Q: What does HISS give for an S vacancy with added H near the interface of amorphous HfO2 on monolayer WS2 (1.5 Å into the monolayer WS2 from interface 1) (remark: one site in one model; one charge is only metastable; the same calculation in HSE06 missed its lab check)?
A: The -2/-3 transition energy above the valence-band top of single-layer WS2 is 3.04 eV.